Simulation summary

With PBEsol+DMFT, we obtain for Fe2Si (space group P-3m1) ((0001) biaxial strain, ε = +1%) a largest lasting moment of a d shell in the paramagnet of 2.308 μB and a largest instantaneous moment of a d shell of 2.578 μB.